DFT results

We ran PET-MAD-S 1.6 (machine-learned potential) on CaCuMgSi₂ [No. 119] (in the CaAgMgSi₂ lattice) (remark: without LO-TO splitting) and found that its highest optical phonon frequency at Γ is 368 cm^-1.